## low-density amorphous InGaZnO4 (5.24 g/cm³), O atom (neighbours Ga at 1.86 Å (which has 4 O), Ga at 1.87 Å (4 O), In at 2.23 Å (5 O)), defect-free, quenched sample 3, 1 eV broadening, energy scale calibrated to ZnO's measured peak
r2SCAN with a full core hole results
remark: not checked against measurements; a learned potential made the glass
absolute height of the 1st of 2 peaks in the oxygen K-edge absorption spectrum: 1.13 Mb
σ_abs at O K-edge peak 2 of 2: 1.22 Mb